Task: estimate the DD-PBE0 on HSE06 geometries result for a molybdenum atom occupying a hafnium lattice site (Mo_Hf) in monoclinic HfO2 (charge 0, spin 1, about C1 symmetry, nucleus: Hf with 7 O at 2.05 to 2.25 Å, 3.42 Å from the atom with the most spin) (remark: hardly checked against measurements for such a metal; the isotropic part lacks core polarization).
Answer: isotropic component of the ¹⁷⁷Hf hyperfine tensor 7.01 MHz and dipolar ¹⁷⁷Hf hyperfine coupling constant T (A∥ = a_iso + 2T) 0.31 MHz